DFT results

Task: estimate the DFT (r2SCAN) result for Ca8Mn15SiBP15 in P1.
Answer: E_form -0.87 eV/atom

Q: What does hybrid DFT (HSE06) give for Ac2MgGeO6 in #12?
A: The E_form is -2.94 eV/atom.

Task: estimate the DFT (r2SCAN) result for NdRu2Ge2 in I4/mmm.
Answer: E_form -0.72 eV/atom

Q: What does DFT (r2SCAN) give for Er4WN4 in #129?
A: The E_form is -1.80 eV/atom.

Q: What does DFT (r2SCAN) give for Cs3V13O28F12 in I-43m?
A: The E_form is -2.66 eV/atom.

Q: What does DFT (r2SCAN) give for NbW2Au in P4/nmm?
A: The E_form is -0.02 eV/atom.

Task: estimate the DFT (r2SCAN) result for Sr2PaN3 in Fddd.
Answer: E_form -1.50 eV/atom

Task: estimate the DFT (r2SCAN) result for Nb2GeN in #63.
Answer: E_form -0.69 eV/atom